DFT results

Within PET-OMat-S (machine-learned potential), CdHg4S2Se3 (I-4m2) is found to have a bulk modulus K of 44 GPa.
GdAgSi (P-62m, #189) was studied in r²SCAN, where its bulk modulus K equals 91 GPa.
Within PET-OMat-S (machine-learned potential), MgNi4P2 (R-3m, #166) is found to have a bulk modulus K of 115 GPa.
Zr3AlSe (Cmcm) was studied in PBEsol, where its bulk modulus K equals 113 GPa.
MnPt5 (Cmmm, #65) was studied in PBEsol, where its bulk modulus K equals 257 GPa.
Within PBEsol, Pu2Pt (Pnma, #62) is found to have a bulk modulus K of 80 GPa.
Hf5ZrVSb2 (Amm2, #38) was studied in r²SCAN, where its bulk modulus K equals 117 GPa.
Within HISS, ZnPbSe2 (P4/mmm, #123) is found to have a bulk modulus K of 60 GPa.
Within r2SCAN+D3(BJ), HgVO3 (P-1, #2) is found to have a bulk modulus K of 52 GPa.
Fe2Co2Ni (R3m) was studied in PBEsol, where its bulk modulus K equals 198 GPa.
Within PET-MAD-S 1.6+D3(BJ) (machine-learned potential), SiS2 (P2_1/c, #14) is found to have a bulk modulus K of 19 GPa.
Within r²SCAN, Ba4AgAuO4F2 (C2/m) is found to have a bulk modulus K of 49 GPa.